DFT results

We ran DFT-PBEsol on tetragonal W$_2$VNb (space group P4/mmm) and found that its (ρλ)_avg over directions is 6.466 10⁻¹⁶ Ω m², its product of resistivity and electron mean free path in the ab plane is 6.213 10⁻¹⁶ Ω m², its c-axis resistivity scaling figure of merit (ρ$_{0λ}$) is 7.041 10⁻¹⁶ Ω m², its Poisson's ratio ν$_H$ in the Hill approximation is 0.365, its longitudinal wave velocity of the polycrystalline aggregate is 5.055 km/s and its polycrystalline shear wave velocity is 2.327 km/s. We ran vdW-DF3-opt1 on orthorhombic Al$_3$RuTaTi (space group Amm2) and found that its ΔE$_f$ is -0.35 eV per atom. When tetragonal Mg$_4$GeSe$_5$ (space group I4/m) (+0.5% biaxial strain parallel to (001)) is calculated with DFT-r2SCAN (remark: without LO-TO splitting), the highest-frequency Γ mode without LO–TO splitting is 227 cm^-1. When tetragonal Pt$_3$CaB (space group P4mm) is calculated with DFT-r2SCAN, the ρ(300 K) is 18.8 μΩ·cm. When trigonal ordered WS$_{1.5}$Te$_{0.5}$ (space group P3m1) (ε_[11$\bar{2}$0] = -2%, uniaxial) is calculated with r2SCAN+rVV10, the V/N is 19.5 Å3/atom. When rhombohedral Mo$_3$Ta$_4$ (space group R$\bar{3}$m) is calculated with DFT-r2SCAN, the V/N is 16.8 Å3/atom. We ran DFT-HSE06 on TiTaGaC (space group P-3m1) (-1.5% biaxial strain in the (0001) plane) and found that its V/N is 13.5 Å3/atom. When tetragonal ZnAu$_2$Sc$_3$ (space group P4/mmm) is calculated with DFT-r2SCAN (remark: without LO-TO splitting), the highest-frequency Γ mode without LO–TO splitting is 239 cm^-1.